DFT results

SnS2 (R-3m) (+0.8% biaxial strain in the (0001) plane) was studied in r2SCAN+D3(BJ), where its energy relative to the unstrained cell equals 1.473 meV/atom and its mean in-plane stress, positive in tension equals 1.262 GPa.